Simulation summary

crystal  system  method  remark  result
non-crystalline HfSiO4  reaction Si-O + H2 → Si-H + H-O of one molecule with one Si-O bond, at one 1.61 Å bond picked as typical, with the attacked Si bonded to 4 O, and the leaving O to 2 Si at an angle of 136° to the bond, with the molecule beside it, before it reacts  r2SCAN+rVV10  a learned potential made the glass  leaving-group distance d(Si–O_lg) at the attacked Si 1.61 Å; Si–H distance (attacked atom to the molecule's attacking atom) 3.32 Å; distance of the transferred hydrogen from the incoming molecule's attacking hydrogen 0.74 Å; r(leaving O···transferred H) 2.60 Å
amorphous SiOC (9 at.% C, no H, modeled as Si42C10O64)  reaction Si-O + HCl → Si-Cl + H-O of one molecule with one Si-O bond, at one 1.7 Å bond picked for a low transition state, with the attacked Si bonded to 3 O and 1 C, and the leaving O to 2 Si at an angle of 125° to the bond, with the molecule beside it, before it reacts  r2SCAN+rVV10  the glass is a bond-switching model  leaving-group distance d(Si–O_lg) at the attacked Si 1.69 Å; distance between the attacked Si and the Cl of the molecule 3.99 Å; d(Cl_molecule–H_transferred) 1.29 Å; r(leaving O···transferred H) 3.83 Å
p-OSG (SiCOH) with 2 CH3 per 3 Si (cell composition Si27C18O45H54)  reaction Si-O + HCl → Si-Cl + H-O of one molecule with one Si-O bond, at one 1.61 Å bond picked as typical, with the attacked Si bonded to 4 O, and the leaving O to 2 Si at an angle of 149° to the bond, in the product  r2SCAN+rVV10  the glass is a bond-switching model  leaving-group distance d(Si–O_lg) at the attacked Si 2.94 Å; distance between the attacked Si and the Cl of the molecule 2.06 Å; d(Cl_molecule–H_transferred) 2.62 Å; r(leaving O···transferred H) 0.97 Å
amorphous SiOₓ with x = 1.5 (modelled as Si44O66)  reaction Si-O + H2O → Si-OH + H-O of one molecule with one Si-O bond, at one 1.65 Å bond picked for a low transition state, with the attacked Si bonded to 3 O and 1 Si, and the leaving O to 2 Si at an angle of 121° to the bond, with the molecule beside it, before it reacts  r2SCAN+rVV10  the glass is a bond-switching model  leaving-group distance d(Si–O_lg) at the attacked Si 1.66 Å; distance between the attacked Si and the O of the molecule 2.53 Å; d(O_molecule–H_transferred) 0.97 Å; r(leaving O···transferred H) 2.36 Å
amorphous ZrSiO4  reaction Si-O + H2O → Si-OH + H-O of one molecule with one Si-O bond, at one 1.62 Å bond picked for a low product, with the attacked Si bonded to 4 O, and the leaving O to 1 Si and 2 Zr at angles of 90° and 171° to the bond, with the molecule beside it, before it reacts  r2SCAN+rVV10  a learned potential made the glass; other bonds change too  leaving-group distance d(Si–O_lg) at the attacked Si 1.62 Å; distance between the attacked Si and the O of the molecule 2.57 Å; d(O_molecule–H_transferred) 0.98 Å; r(leaving O···transferred H) 3.01 Å
amorphous Si2N2O  reaction Si-O + HCl → Si-Cl + H-O of one molecule with one Si-O bond, at one 1.6 Å bond picked as typical, with the attacked Si bonded to 3 O and 1 N, and the leaving O to 2 Si at an angle of 145° to the bond, with the molecule beside it, before it reacts  r2SCAN+rVV10  a learned potential made the glass  leaving-group distance d(Si–O_lg) at the attacked Si 1.61 Å; distance between the attacked Si and the Cl of the molecule 3.17 Å; d(Cl_molecule–H_transferred) 1.30 Å; r(leaving O···transferred H) 2.63 Å
non-crystalline MgSiO3  reaction Si-O + H2O → Si-OH + H-O of one molecule with one Si-O bond, at one 1.61 Å bond picked as typical, with the attacked Si bonded to 4 O, and the leaving O to 1 Si and 3 Mg at angles of 82°, 99° and 113° to the bond, in the product  r2SCAN+rVV10  a learned potential made the glass; other bonds change too; the attacked bond doesn't fully break  leaving-group distance d(Si–O_lg) at the attacked Si 1.73 Å; distance between the attacked Si and the O of the molecule 1.74 Å; d(O_molecule–H_transferred) 2.38 Å; r(leaving O···transferred H) 0.99 Å
amorphous Al2SiO5  reaction Si-O + HF → Si-F + H-O of one molecule with one Si-O bond, at one 1.61 Å bond picked for a low product, with the attacked Si bonded to 4 O, and the leaving O to 1 Si and 1 Al at an angle of 155° to the bond, in the product  r2SCAN+rVV10  a learned potential made the glass; other bonds change too; the molecule splits at another bond first  leaving-group distance d(Si–O_lg) at the attacked Si 3.14 Å; distance between the attacked Si and the F of the molecule 1.69 Å; d(F_molecule–H_transferred) 3.07 Å; r(leaving O···transferred H) 0.97 Å
non-crystalline Si4O5N2  reaction Si-O + HF → Si-F + H-O of one molecule with one Si-O bond, at one 1.62 Å bond picked as typical, with the attacked Si bonded to 4 O, and the leaving O to 2 Si at an angle of 131° to the bond, with the molecule beside it, before it reacts  r2SCAN+rVV10  a learned potential made the glass  leaving-group distance d(Si–O_lg) at the attacked Si 1.64 Å; distance between the attacked Si and the F of the molecule 3.76 Å; d(F_molecule–H_transferred) 0.95 Å; r(leaving O···transferred H) 1.82 Å
organosilicate glass (SiCOH) with CH3/Si = 1/3 (Si30C10O55H30 model)  reaction Si-O + H2O → Si-OH + H-O of one molecule with one Si-O bond, at one 1.63 Å bond picked for a low product, with the attacked Si bonded to 3 O and 1 C, and the leaving O to 2 Si at an angle of 151° to the bond, in the product  r2SCAN+rVV10  the glass is a bond-switching model  leaving-group distance d(Si–O_lg) at the attacked Si 3.87 Å; distance between the attacked Si and the O of the molecule 1.64 Å; d(O_molecule–H_transferred) 1.77 Å; r(leaving O···transferred H) 0.98 Å
CH2-bridged OSG (SiCOH) with CH2 at 25% of the bridging sites (modeled as Si32C16O48H32)  reaction Si-O + HF → Si-F + H-O of one molecule with one Si-O bond, at one 1.63 Å bond picked as typical, with the attacked Si bonded to 4 O, and the leaving O to 2 Si at an angle of 128° to the bond, with the molecule beside it, before it reacts  r2SCAN+rVV10  the glass is a bond-switching model  leaving-group distance d(Si–O_lg) at the attacked Si 1.63 Å; distance between the attacked Si and the F of the molecule 3.06 Å; d(F_molecule–H_transferred) 0.95 Å; r(leaving O···transferred H) 3.55 Å
amorphous Si40O70 (SiOₓ, x = 1.75)  reaction Si-O + NH3 → Si-NH2 + H-O of one molecule with one Si-O bond, at one 1.63 Å bond picked for a low product, with the attacked Si bonded to 4 O, and the leaving O to 2 Si at an angle of 139° to the bond, with the molecule beside it, before it reacts  r2SCAN+rVV10  the glass is a bond-switching model  leaving-group distance d(Si–O_lg) at the attacked Si 1.63 Å; distance between the attacked Si and the N of the molecule 4.43 Å; d(N_molecule–H_transferred) 1.02 Å; r(leaving O···transferred H) 3.12 Å
amorphous SiO2 (OH/Si = 1/6, modeled as Si36O75H6)  reaction Si-O + HCl → Si-Cl + H-O of one molecule with one Si-O bond, at one 1.64 Å bond picked as typical, with the attacked Si bonded to 4 O, and the leaving O to 2 Si at an angle of 132° to the bond, in the product  r2SCAN+rVV10  the glass is a bond-switching model  leaving-group distance d(Si–O_lg) at the attacked Si 3.11 Å; distance between the attacked Si and the Cl of the molecule 2.01 Å; d(Cl_molecule–H_transferred) 3.57 Å; r(leaving O···transferred H) 0.97 Å
non-crystalline SiO2  reaction Si-O + HCl → Si-Cl + H-O of one molecule with one Si-O bond, at one 1.61 Å bond picked as typical, with the attacked Si bonded to 4 O, and the leaving O to 2 Si at an angle of 158° to the bond, at the transition state  r2SCAN+rVV10  a learned potential made the glass  leaving-group distance d(Si–O_lg) at the attacked Si 1.94 Å; distance between the attacked Si and the Cl of the molecule 2.23 Å; d(Cl_molecule–H_transferred) 2.03 Å; r(leaving O···transferred H) 0.99 Å
organosilicate glass (SiCOH) with one methyl group to each Si (modelled as Si22C22O33H66)  reaction Si-O + HCl → Si-Cl + H-O of one molecule with one Si-O bond, at one 1.64 Å bond picked for a low transition state, with the attacked Si bonded to O at 1.61, O at 1.64, O at 1.64 and C at 1.84 Å, and the leaving O to 2 Si at an angle of 127° to the bond, at the transition state  r2SCAN+rVV10  the glass is a bond-switching model  leaving-group distance d(Si–O_lg) at the attacked Si 2.02 Å; distance between the attacked Si and the Cl of the molecule 2.34 Å; d(Cl_molecule–H_transferred) 2.18 Å; r(leaving O···transferred H) 0.98 Å
fluorinated silica glass (SiOF) at 7 at.% F (simulated as Si36F8O68)  reaction Si-O + H2O → Si-OH + H-O of one molecule with one Si-O bond, at one 1.63 Å bond picked as typical, with the attacked Si bonded to 4 O, and the leaving O to 2 Si at an angle of 130° to the bond, in the product  r2SCAN+rVV10  the glass is a bond-switching model  leaving-group distance d(Si–O_lg) at the attacked Si 2.89 Å; distance between the attacked Si and the O of the molecule 1.62 Å; d(O_molecule–H_transferred) 2.56 Å; r(leaving O···transferred H) 0.97 Å